[r²SCAN+rVV10 with HSE06 band edges] NiAl(110) contact on LaAsTe(001) (remark: this method failed a lab check: a barrier's change between two metals on one substrate): electron injection barrier = 0.0735 eV, hole injection barrier = 0.382 eV
[r²SCAN+rVV10 with HSE06 band edges] NbPd3(001) contact on CaMg2Sb2(0001) (remark: this method failed a lab check: a barrier's change between two metals on one substrate): electron injection barrier = 0.362 eV, hole injection barrier = 0.813 eV
[r²SCAN+rVV10 with HSE06 band edges] NiSi2(111) contact on InGaN2(010) [wurtzite (10-10)] (remark: this method failed a lab check: a barrier's change between two metals on one substrate): electron injection barrier = -0.256 eV, hole injection barrier = 1.85 eV
[r²SCAN+rVV10 with HSE06 band edges] FeCo(110) contact on tetragonal BaTiO3(110) (remark: this method failed a lab check: a barrier's change between two metals on one substrate): electron injection barrier = 0.0376 eV, hole injection barrier = 3.25 eV
[r²SCAN+rVV10 with HSE06 band edges] Im-3m W(100) on P42/mnm RuIn3(001) (remark: this method failed a lab check: a barrier's change between two metals on one substrate): electron injection barrier = 0.278 eV, hole injection barrier = 0.281 eV
[r²SCAN with HSE06 band edges] MoSi2 on top of CdS(000-1) (remark: this method failed a lab check: a barrier's change between two contacts on one III–V crystal; this method failed a lab check: a barrier's change between two nitrides or other such compounds on Si or Ge): electron injection barrier = 0.000285 eV, hole injection barrier = 2.16 eV
[r²SCAN+rVV10 with HSE06 band edges] Ag(100) contact on SrSnO3(010) (remark: this method failed a lab check: a barrier's change between two metals on one substrate): electron injection barrier = 0.846 eV, hole injection barrier = 2.73 eV
[r²SCAN with HSE06 band edges] Ho on InAlAs2(001) (remark: this method failed a lab check: a barrier's change between two contacts on one III–V crystal; this method failed a lab check: a barrier's change between two nitrides or other such compounds on Si or Ge; 4f levels left out): electron injection barrier = 0.284 eV, hole injection barrier = 1.08 eV
[r²SCAN+rVV10 with HSE06 band edges] monolayer PdSe2 on VTe2 (remark: this method failed a lab check: a barrier's change between two contacts, against spectra): electron injection barrier = 1.14 eV, hole injection barrier = 1.11 eV
[r²SCAN+rVV10 with HSE06 band edges] RuO2(100) contact on CaTiO3(100), fit 2 (remark: this method failed a lab check: a barrier's change between two metals on one substrate): electron injection barrier = 1.14 eV, hole injection barrier = 2.79 eV
[r²SCAN+rVV10 with HSE06 band edges] Ir(111) contact on CaO(100) (remark: this method failed a lab check: a barrier's change between two metals on one substrate): electron injection barrier = 2.81 eV, hole injection barrier = 2.50 eV
[r²SCAN+rVV10 with HSE06 band edges] Zr2InN(0001) contact on InS(010) (remark: this method failed a lab check: a barrier's change between two metals on one substrate): electron injection barrier = 0.780 eV, hole injection barrier = 1.11 eV
[r²SCAN+rVV10 with HSE06 band edges] Fm-3m Ni(111) on R-3m KTbS2(0001) (remark: this method failed a lab check: a barrier's change between two metals on one substrate; 4f levels left out): electron injection barrier = 2.90 eV, hole injection barrier = 0.243 eV
[r²SCAN+rVV10 with HSE06 band edges] hexagonal La(0001) contact on CdF2(111) (remark: this method failed a lab check: a barrier's change between two metals on one substrate): electron injection barrier = 0.484 eV, hole injection barrier = 4.74 eV
[r²SCAN+rVV10 with HSE06 band edges] TiN(100) contact on rhombohedral InSe(0001) (remark: this method failed a lab check: a barrier's change between two metals on one substrate): electron injection barrier = -0.481 eV, hole injection barrier = 1.60 eV
[r²SCAN+rVV10 with HSE06 band edges] P-6m2 WN(0001) on P63/mmc BaAgSb(0001) (remark: this method failed a lab check: a barrier's change between two metals on one substrate): electron injection barrier = 0.863 eV, hole injection barrier = -0.508 eV
[r²SCAN+rVV10 with HSE06 band edges] V(111) contact on hexagonal MoS2(0001) (remark: this method failed a lab check: a barrier's change between two metals on one substrate): electron injection barrier = 0.883 eV, hole injection barrier = 0.563 eV
[r²SCAN+rVV10 with HSE06 band edges] Mg(10-10) contact on SrCaSn(101), fit 2 (remark: this method failed a lab check: a barrier's change between two metals on one substrate): electron injection barrier = 0.0912 eV, hole injection barrier = 0.528 eV
[r²SCAN with HSE06 band edges] V3Si on top of BeTe(110) (remark: this method failed a lab check: a barrier's change between two contacts on one III–V crystal; this method failed a lab check: a barrier's change between two nitrides or other such compounds on Si or Ge): electron injection barrier = 1.38 eV, hole injection barrier = 1.03 eV
[r²SCAN+rVV10 with HSE06 band edges] 1L-SnSe2/ZrC(100) interface (remark: this method failed a lab check: a barrier's change between two contacts, against spectra): electron injection barrier = 0.00948 eV, hole injection barrier = 1.43 eV
[r²SCAN+rVV10 with HSE06 band edges] Al(110) contact on tetragonal PbTiO3(100) (remark: this method failed a lab check: a barrier's change between two metals on one substrate): electron injection barrier = 0.361 eV, hole injection barrier = 2.50 eV
[r²SCAN with HSE06 band edges] Zn on top of Ge(100): electron injection barrier = 0.654 eV, hole injection barrier = -0.00169 eV
[r²SCAN with HSE06 band edges] NiSi on ZnTe(110) (remark: this method failed a lab check: a barrier's change between two contacts on one III–V crystal; this method failed a lab check: a barrier's change between two nitrides or other such compounds on Si or Ge): electron injection barrier = 1.06 eV, hole injection barrier = 0.902 eV
[r²SCAN with HSE06 band edges] Ga on top of SiGe(100): electron injection barrier = 0.867 eV, hole injection barrier = 0.168 eV
[r²SCAN+rVV10 with HSE06 band edges] PdAs2(100) contact on YCuO2(11-22) (remark: this method failed a lab check: a barrier's change between two metals on one substrate): electron injection barrier = 2.53 eV, hole injection barrier = 1.40 eV
[r²SCAN+rVV10 with HSE06 band edges] Sb2Te(0001) contact on orthorhombic BiVO4(010) (remark: this method failed a lab check: a barrier's change between two metals on one substrate): electron injection barrier = 0.422 eV, hole injection barrier = 3.13 eV
[r²SCAN+rVV10 with HSE06 band edges] Mo3Te4(11-20) contact on InI(010) (remark: this method failed a lab check: a barrier's change between two metals on one substrate): electron injection barrier = 1.40 eV, hole injection barrier = 0.0130 eV
[r²SCAN+rVV10 with HSE06 band edges] fluorite-type SrF2(111)–Y(0001) interface: electron injection barrier = 1.58 eV
[r²SCAN+rVV10 with HSE06 band edges] Rh(110) contact on CdTe(110) (remark: this method failed a lab check: a barrier's change between two metals on one substrate): electron injection barrier = 0.143 eV, hole injection barrier = 1.15 eV
[r²SCAN+rVV10 with HSE06 band edges] ZrSi(010) contact on CsH(110) (remark: this method failed a lab check: a barrier's change between two metals on one substrate): electron injection barrier = 0.831 eV, hole injection barrier = 2.39 eV
[r²SCAN+rVV10 with HSE06 band edges] Sb(0001) on Ti-ended PbTiO3(100) (tetragonal perovskite structure): electron injection barrier = 1.73 eV
[r²SCAN+rVV10 with HSE06 band edges] HoMg(100) contact on Ag3PO4(100) (remark: this method failed a lab check: a barrier's change between two metals on one substrate; 4f levels left out): electron injection barrier = -0.0384 eV, hole injection barrier = 1.81 eV